First-principles data

[DFT (r2SCAN)] IrCu2Al6 [P2/m], at p = 4 GPa: density of states within about 0.2 eV of the Fermi level = 0.301 states/eV per atom
[DFT (PBEsol)] PtIr [R-3m], at the lattice parameters of PtCu: density of states within about 0.2 eV of the Fermi level = 1.105 states/eV per atom, mean Fermi velocity = 5.686 10⁵ m/s
[PBE+SOC] MgPd3 [Pm-3m], on the lattice of MgAg3: density of states within about 0.2 eV of the Fermi level = 1.005 states/eV per atom
[WC] hafnium monosilicide [Cmmm], at the lattice parameters of TiSi: density of states within about 0.2 eV of the Fermi level = 0.324 states/eV per atom, mean Fermi velocity = 6.798 10⁵ m/s